Relaxed structures from a DFT study of the etch step (*O)Si(OH)3 + H2O(g) + H2O(g) → *OH + H2O(g) + Si(OH)4(g) (H2O breaking the last Si-O back bond, with a second H2O as the proton's relay; once the site has reacted with 2 H2O) on amorphous SiO2 with 1.4 free OH per nm²

They can include metastable forms, forms that only their symmetry keeps from distorting, and reference structures, such as a clean host or a free molecule. Many lattices were held, and may come from another functional. Learned potentials proposed many of the starting structures, and made any amorphous part.

A slab (10 H, 57 O and 28 Si atoms), relaxed in r2SCAN+rVV10 with the first 34 atoms held:
95
Lattice="12.0481 0 0 -0.1842 12.0409 0 0 0 27.5" pbc="T T F"
H 6.495 8.504 6
H 1.397 2.37 6.221
H 5.891 4.253 6.189
H 11.44 11.547 6.235
O 0.269 11.591 6.618
O 0.771 2.226 6.933
O 8.161 3.645 7.092
H 10.633 4.226 7.212
Si 6.606 3.958 7.436
Si 6.571 8.685 7.449
Si 0.771 0.764 7.654
O 7.192 10.182 7.743
H 2.94 4.14 7.884
Si 9.444 3.98 8.027
O 5.941 2.668 8.148
O 7.549 7.546 8.092
O 5.076 8.57 8.086
O 2.237 0.405 8.21
O 6.488 5.182 8.481
O 9.145 0.083 8.704
O 11.695 0.874 8.784
O 9.067 5.368 8.81
O 3.884 10.753 8.875
O 9.703 2.679 8.951
Si 7.654 6.183 8.968
Si 7.948 10.878 9
Si 3.326 0.06 9.347
Si 10.2 1.178 9.301
Si 4.285 9.267 9.312
O 8.806 9.659 9.647
O 2.968 8.441 9.835
O 6.863 11.426 10.101
O 5.329 9.28 10.562
O 2.308 11.819 10.685
Si 2.932 4.277 9.358
O 2.963 5.875 9.489
O 4.485 1.151 9.655
Si 5.338 2.524 9.659
O 4.312 3.714 9.994
O 1.715 3.606 10.231
O 7.344 6.44 10.521
Si 2.853 7.026 10.591
O 6.516 2.673 10.788
O 10.345 1.058 10.883
Si 9.206 9.528 11.239
O 1.423 6.804 11.33
O 4.161 7.031 11.569
O 9.073 3.218 11.712
O 9.052 7.996 11.707
O 10.646 10.103 11.675
Si 7.078 11.548 11.68
Si 1.315 3.281 11.79
O 11.748 3.081 11.907
Si 7.742 7.072 11.948
Si 5.04 8.368 11.914
O 7.952 0.93 12.032
Si 10.379 2.231 11.995
Si 7.61 2.516 11.971
O 8.103 10.376 12.054
Si 2.06 0.26 12.188
O 2.07 1.906 12.258
O 6.472 7.911 12.515
O 0.357 11.848 12.545
O 5.777 11.566 12.633
O 1.701 4.595 12.705
H 8.617 5.168 12.738
Si 1.218 6.168 12.817
O 4.152 9.248 12.917
O 8.122 5.94 13.049
Si 11.398 10.66 13.016
O 2.89 11.603 13.261
O 10.168 1.454 13.375
O 7.203 2.978 13.463
O 11.779 6.201 13.465
O 0.288 9.444 13.54
O 2.04 7.256 13.727
Si 3.608 10.324 13.989
O 10.283 11.189 14.13
Si 9.3 0.332 14.238
O 7.717 11.427 14.34
Si 6.095 11.726 14.255
H 9.184 6.825 14.357
Si 1.306 8.546 14.447
O 6.087 1.159 14.889
O 9.827 7.298 14.91
O 2.505 9.544 14.915
O 4.905 10.801 14.874
Si 7.278 2.273 14.957
Si 11.308 6.685 14.986
O 8.699 1.501 15.269
O 0.325 7.822 15.527
O 11.293 5.409 15.989
O 6.946 3.349 16.099
H 0.081 5.009 16.239
H 7.64 3.93 16.416

A slab (10 H, 57 O and 28 Si atoms), relaxed in r2SCAN+rVV10 with the first 34 atoms held:
95
Lattice="12.0481 0 0 -0.1842 12.0409 0 0 0 27.5" pbc="T T F"
H 6.495 8.504 6
H 1.397 2.37 6.221
H 5.891 4.253 6.189
H 11.44 11.547 6.235
O 0.269 11.591 6.618
O 0.771 2.226 6.933
O 8.161 3.645 7.092
H 10.633 4.226 7.212
Si 6.606 3.958 7.436
Si 6.571 8.685 7.449
Si 0.771 0.764 7.654
O 7.192 10.182 7.743
H 2.94 4.14 7.884
Si 9.444 3.98 8.027
O 5.941 2.668 8.148
O 7.549 7.546 8.092
O 5.076 8.57 8.086
O 2.237 0.405 8.21
O 6.488 5.182 8.481
O 9.145 0.083 8.704
O 11.695 0.874 8.784
O 9.067 5.368 8.81
O 3.884 10.753 8.875
O 9.703 2.679 8.951
Si 7.654 6.183 8.968
Si 7.948 10.878 9
Si 3.326 0.06 9.347
Si 10.2 1.178 9.301
Si 4.285 9.267 9.312
O 8.806 9.659 9.647
O 2.968 8.441 9.835
O 6.863 11.426 10.101
O 5.329 9.28 10.562
O 2.308 11.819 10.685
Si 2.929 4.277 9.362
O 2.951 5.874 9.497
O 4.484 1.151 9.656
Si 5.338 2.525 9.658
O 4.311 3.714 9.996
O 1.714 3.609 10.245
O 7.331 6.475 10.507
Si 2.848 7.029 10.596
O 6.521 2.665 10.783
O 10.333 1.03 10.881
Si 9.211 9.504 11.235
O 1.416 6.826 11.334
O 4.158 7.029 11.57
O 9.08 3.186 11.731
O 9.048 7.979 11.711
O 10.66 10.076 11.668
Si 7.086 11.537 11.679
Si 1.299 3.284 11.799
O 11.74 3.044 11.904
Si 5.044 8.363 11.912
Si 10.376 2.193 12.002
Si 7.605 2.513 11.973
Si 7.737 7.049 11.963
O 7.938 0.922 12.058
O 8.129 10.381 12.053
Si 2.069 0.269 12.188
O 2.075 1.915 12.268
O 6.47 7.91 12.522
O 0.362 11.852 12.539
O 5.794 11.527 12.644
O 1.624 4.614 12.716
H 8.709 5.22 12.793
Si 1.176 6.197 12.82
O 4.144 9.245 12.909
O 8.024 5.862 13.011
Si 11.419 10.651 12.993
O 2.896 11.606 13.263
O 10.19 1.387 13.372
O 11.719 6.325 13.427
O 7.174 2.97 13.46
O 0.315 9.445 13.53
O 2.037 7.246 13.739
Si 3.618 10.323 13.984
O 10.288 11.123 14.135
Si 9.305 0.289 14.238
Si 6.114 11.691 14.262
O 7.734 11.369 14.365
Si 1.331 8.549 14.453
O 9.824 7.773 14.744
H 9.885 8.733 14.776
O 6.117 1.127 14.891
Si 7.299 2.258 14.941
Si 11.182 6.901 14.882
O 2.522 9.549 14.924
O 4.913 10.782 14.881
O 8.704 1.468 15.255
O 0.323 7.857 15.528
H 6.622 4.171 15.828
O 10.899 5.575 15.759
O 7.089 3.37 16.081
H 10.263 5.626 16.474
